Computed values

the potassium sodium gallium phosphide K2NaGaP2 (No. 72) was studied in DD-r2SCANH with spin-orbit coupling, where its computed band-gap energy equals 2.7 eV.

intermetallic LaNiIn2 (No. 63) was studied in DFT (r2SCAN), where its mass density equals 7.80 g/cm³, its energy above the convex hull of competing phases equals 14 meV per atom, its cohesive energy (E_coh) equals 3.86 eV atom⁻¹ and its DOS at the Fermi level equals 0.60 per eV per atom.

Within DFT (r2SCAN), VMo9 (P4/m) is found to have a mass density of 9.86 g/cm³, a cohesive energy (E_coh) of 5.58 eV atom⁻¹ and a DOS at the Fermi level of 0.54 per eV per atom.

O2H4I3Cl (No. 6) was studied in r2SCAN+D4, where its net spin moment equals 0.0 μB per atom.

MoKrCl3 (No. 194) was studied in DFT (r2SCAN), where its mass density equals 2.95 g/cm³, its energy above the convex hull of competing phases equals 3 meV per atom and its cohesive energy (E_coh) equals 2.88 eV atom⁻¹.

the strontium phosphide Sr3P2 (No. 62) was studied in DFT (r2SCAN), where its ΔH_f equals -1.2 eV atom⁻¹. Measurements on Sr3P2 (phase not stated) find a formation enthalpy of -152 kcal/mol (298 K).

Within DFT (r2SCAN), the strontium cobalt rhodium silicide SrCoRhSi2 (No. 119) is found to have a net spin moment of 0.0 μB per atom.

Within DFT (r2SCAN), the iron nickel nitride Fe2NiN (No. 20) is found to have a largest atomic magnetic moment of 2.61 μB, a magnetization of 0.00 T, a magnitude of the spin polarization at the Fermi level of 0.0 % and a magnetic energy difference ΔE = E_other − E_FM (lowest-energy other order) of -38 meV per magnetic atom.

Cs2LiGdCl6 elpasolite was studied in DFT (PBE), where its atomic volume equals 30 Å³/atom.

the rubidium mercury oxide Rb2HgO2 (No. 139) was studied in DFT (r2SCAN), where its ΔH_f equals -1.2 eV atom⁻¹.

Within DFT (r2SCAN), the strontium zinc osmium oxide Sr2ZnOsO6 (No. 87) is found to have a mass density of 7.09 g/cm³, an energy above the convex hull of competing phases of -4 meV per atom, a cohesive energy (E_coh) of 5.18 eV atom⁻¹ and a DOS at the Fermi level of 0.42 per eV per atom.

Within r2SCAN+rVV10, the thallium erbium bromide Tl3ErBr6 (No. 5) is found to have a ΔH_f of -1.4 eV atom⁻¹.

Within DFT (r2SCAN), the thallium uranium oxide Tl4U3O11 (No. 12) is found to have a computed smallest valence-to-conduction band separation at the same k-point of 1.72 eV.

Within r2SCAN+rVV10, the thallium gold bromide TlAuBr4 (No. 12) is found to have a ΔH_f of -0.5 eV atom⁻¹.

intermetallic NaPtPb (No. 62) was studied in DFT (r2SCAN), where its computed band-gap energy equals 0.0 eV.

Within DFT (r2SCAN), arsenopyrite-type RuAsS is found to have a mass density of 7.09 g/cm³, an energy above the convex hull of competing phases of -21 meV per atom and a cohesive energy (E_coh) of 4.64 eV atom⁻¹. When it is measured, the density is 7.08 g/cm³ (arsenopyrite type, 298 K, X-ray density).

SbAsO3 (P21/c) was studied in r2SCAN+D4, where its mass density equals 4.74 g/cm³ and its energy above the convex hull of competing phases equals 40 meV per atom.

Within DFT (r2SCAN), the rubidium lithium yttrium oxide Rb4LiYO4 (No. 23) is found to have a net spin moment of 0.0 μB per atom.

the calcium tungsten nitride CaWN2 (No. 194) was studied in hybrid DFT (HSE06), where its computed smallest valence-to-conduction band separation at the same k-point equals 1.68 eV.

Within r2SCAN+rVV10, the lanthanum osmium beryllium iodide La2Os2Be5I (No. 164) is found to have an atomic volume of 18 Å³/atom.

Within r2SCAN+rVV10, KCo2TeO6 (No. 182) is found to have an atomic volume of 14 Å³/atom.

hausmannite (Mn3O4) was studied in r2SCAN+U, where its computed smallest valence-to-conduction band separation at the same k-point equals 1.47 eV.

Within DFT (PBE), intermetallic Zr2RuIr2Sn2 (No. 115) is found to have an atomic volume of 19 Å³/atom.

Ba2BiVO6 (Cmc21) was studied in DFT (r2SCAN), where its ΔH_f equals -2.6 eV atom⁻¹.

the potassium zirconium oxide K2ZrO3 (No. 12) was studied in PBEsol, harmonic, where its PBEsol frequency of the lowest zone-center optical mode (imaginary given as negative) equals 58 cm-1, its highest Γ-point phonon frequency without LO-TO splitting (PBEsol) equals 586 cm-1, its lowest phonon frequency at cell-doubling q-points (PBEsol, negative if imaginary) equals 50 cm-1, its GGA-PBEsol frequency of the leading phonon instability (negative, 0 if absent) equals 0 cm-1, its highest phonon frequency calculated with PBEsol equals 591 cm-1 and its PBEsol mean phonon frequency ⟨ω⟩ equals 274 cm-1.

NaYBe4N4 (I4/mcm) was studied in r2SCAN+rVV10, where its bulk modulus B equals 103 GPa.

Cs2PdI6 (Fm-3m) (gap: HSE06, wavelength: 589, thickness: 500) was studied in r2SCAN with independent particles and HSE06's gap, where absorption reaches 1 per μm (remark: by direct transitions alone, 0.60 eV above the indirect gap), where its E(α = 1 μm⁻¹) equals 1.31 eV.

the yttrium manganese titanium oxide Y2MnTiO6 (No. 14) was studied in r2SCAN+U, where its computed band-gap energy equals 2.2 eV.

Within r2SCAN+U+rVV10, Fe(OH)3·H2O (No. 7) is found to have a mass density of 3.00 g/cm³ and an energy above the convex hull of competing phases of 31 meV per atom.

BaCdO2 (Pnma) was studied in hybrid DFT (HSE06), where its computed band-gap energy equals 2.3 eV.

MnP2O7 (No. 176) was studied in PBEsol+DMFT at 600 K, where its relative DMFT spectral weight of the magnetic ions at the poorer gap edge (taken as 0 for no gap or a gap set by a wide band) equals 56 % and its average long-lived magnetic moment of the Mn atoms from DMFT equals 3.0 μB.

the potassium thallium tin arsenide K2TlSn3As3 (No. 156) was studied in DFT (r2SCAN), where its computed band-gap energy equals 0.0 eV.